Computed values

Q: What does DD-RSH-CAM give for P on O's site in HfO2 (space group Pca21) (on the 4a site with 3 Hf + 1 O neighbours at a mean 2.21 Å)?
A: The distance from the P atom to its nearest neighbour, Hf (charge -1) is 2.36 Å and the displacement of the P atom from the lattice site (charge -1) is 0.58 Å.